First-principles data

At the r2SCAN meta-GGA level, SrLa2Ga6 [P6/mmm] shows a formation energy of -0.74 eV per atom.
At the r²SCAN+rVV10 level, Al2 Ba1 Zn3 [Cmcm] shows a formation energy of -0.25 eV per atom.
At the r2SCAN meta-GGA level, Sc5Sb4S [I4/mmm] shows a formation energy of -1.27 eV per atom.
According to r2SCAN meta-GGA, N1 Sn1 Zr3 [Pm-3m] has a formation energy of -0.94 eV per atom.
At the r2SCAN meta-GGA level, Er2Ni3B6 [Cmmm] shows a formation energy of -0.65 eV per atom.
According to HSE06 hybrid DFT, Ag1 Al1 Te4 Zn2 [I-4] has a formation energy of -0.55 eV per atom.
According to r²SCAN+rVV10, Mg4 Te5 Zn1 [R3m] has a formation energy of -0.92 eV per atom.
According to r2SCAN meta-GGA, As4 Hg1 Mg1 Si2 [I-4] has a formation energy of -0.24 eV per atom.
At the r2SCAN meta-GGA level, Ca1 Cd4 O5 [I4/m] shows a formation energy of -1.66 eV per atom.
At the r2SCAN meta-GGA level, Bi3 O2 S3 [I4/mmm] shows a formation energy of -0.79 eV per atom.
At the HSE06 hybrid DFT level, half-Heusler TiPtSn [F-43m] shows a formation energy of -0.97 eV per atom.
According to r2SCAN meta-GGA, Ca4Al6O12S [I-43m] has a formation energy of -3.24 eV per atom.